crystal; symmetry; method; result
MnLaSbO6; P312; r²SCAN+U; "mass per unit volume 5.74 g/cm^3; formation energy ΔE_cp relative to the most competing phases -44 meV/atom"
Ga2GeSe; I-42d; r²SCAN+rVV10; formation energy from the elements -0.3 eV atom⁻¹